According to PBEsol + Landauer transport, Mo at the Σ3 (111)[1-10] STGB in bcc W (on W sites, solute coverage 5.75 atoms/nm²) (remark: the same calculation in r2SCAN missed its lab check on pure metals' clean boundaries; may not be converged) has a solute contribution to the specific grain boundary resistance of 0 fΩ m², a resistance-area product of 1.41 fΩ m², an average probability of electron reflection of 56.8 % and a Landauer conductance per unit cross-sectional area of 0.4020 ×10¹⁵ S/m².
According to r2SCAN + Landauer transport, Zn guest atoms at the symmetric (11-21)[1-100] tilt boundary of hcp Ru (on Ru sites, solute coverage 4.77 atoms/nm²) (remark: this method missed its lab check on pure metals' clean boundaries; the solute changed the boundary's structure; may not be converged) has a solute contribution to the specific grain boundary resistance of 0.228 fΩ m², a resistance-area product of 0.624 fΩ m², an average probability of electron reflection of 49.5 % and a Landauer conductance per unit cross-sectional area of 0.7934 ×10¹⁵ S/m².
According to LAK + Landauer transport, N at the Σ3(111)[1-10] coherent twin boundary in fcc Ir (interstitially segregated, 3.12 solute atoms per square nanometre) (remark: the same calculation in r2SCAN missed its lab check on pure metals' clean boundaries; may not be converged) has a solute contribution to the specific grain boundary resistance of 0.243 fΩ m², a resistance-area product of 0.343 fΩ m², an average probability of electron reflection of 38.9 % and a Landauer conductance per unit cross-sectional area of 1.134 ×10¹⁵ S/m².
At the LAK + Landauer transport level, Si at the Σ9 (114)[1-10] symmetric tilt grain boundary in fcc Cu (substituting for Cu, 0.92 solute atoms per nm²) (remark: the same calculation in r2SCAN missed its lab check on pure metals' clean boundaries; a lower structure may exist; may not be converged) shows a solute contribution to the specific grain boundary resistance of 0.045 fΩ m², a resistance-area product of 0.167 fΩ m², an average probability of electron reflection of 15.9 % and a Landauer conductance per unit cross-sectional area of 0.9500 ×10¹⁵ S/m².
At the r2SCAN + Landauer transport level, Ru substituting for Si at the (101) twin boundary in C54 TiSi2 (2.49 solute atoms per nm², with a the shortest axis and c the longest) (remark: this method missed its lab check on pure metals' clean boundaries; may not be converged) shows a solute contribution to the specific grain boundary resistance of 0.707 fΩ m², a resistance-area product of 1.69 fΩ m², an average probability of electron reflection of 52.1 % and a Landauer conductance per unit cross-sectional area of 0.3084 ×10¹⁵ S/m².